DFT results

Crystal, Symmetry, System, Functional, Result
AlOs₃Si₂Zr₃, P-62m, (10-11) slab, r2SCAN, surface energy 2.54 J/m2
Cu₃MoO₃, C2/m, nonmagnetic calculation, r2SCAN, formation energy -1.15 eV/atom
Mg2BeO3, P-62m, -, r2SCAN, volume 9.2 Å³/atom
CuRuO3, P21/c, -, r2SCAN, net magnetic moment 0.00 μB/atom
AgGa₂Pd, P4/nmm, -, r2SCAN, net magnetic moment 0.00 μB/atom
CTa₃Ti, P4/nmm, -, r2SCAN, formation energy -0.32 eV/atom
AuCa₂Co₄Cu₅Ge₄O₂₄, Fddd, -, HSE06, calculated band gap 1.48 eV
Ir4B, P63/mmc, -, r2SCAN, volume 12.8 Å³/atom
In₄Pt, Im-3m, -, r2SCAN, density 8.60 g/cm³; cohesive energy 3.24 eV/atom; states at Fermi level 0.479 per eV per atom
MnO₉Sr₂Tc₃, Pnma, -, r2SCAN+U, density 6.23 g/cm³; energy above competing phases 41 meV/atom
HfO₆V₄, C2/m, -, r2SCAN+U, largest atomic moment 2.19 μB; magnetisation 0.00 T; lead of parallel spins over the best other order -257 meV per magnetic atom
Zn2InCrS5, Pc, -, r2SCAN+rVV10, volume 20.6 Å³/atom
Cu2Ge2Te3, P1, -, r2SCAN+rVV10, formation energy -0.07 eV/atom
SiTi, I4₁/amd, -, r2SCAN, volume 14.8 Å³/atom
BiRhO3, Pnma, -, HSE06, calculated least direct gap 1.98 eV
BaMoO₆Sn, P4₂/mmc, -, r2SCAN, density 5.88 g/cm³; energy above competing phases 237 meV/atom; cohesive energy 5.33 eV/atom
CeMnFeB6, Imm2, -, r2SCAN, volume 9.2 Å³/atom
SrZr2O5, P-3, -, r2SCAN, net magnetic moment 0.00 μB/atom
Au₄MoTe₄, P-1, -, r2SCAN+rVV10, volume 23.7 Å³/atom
V3Cr5Ag2, P4/nmm, -, r2SCAN, formation energy 0.04 eV/atom
CrTiMoO6, P42nm, -, r2SCAN+U, shear modulus 116 GPa; Young's modulus 299 GPa
Ba₃P₃Zn, Cmce, nonmagnetic calculation, r2SCAN, formation energy -1.05 eV/atom
Mn₇N₉W₂, C2, -, r2SCAN, formation energy -0.60 eV/atom
CoSi₂Sn, P2₁/m, -, r2SCAN, formation energy -0.23 eV/atom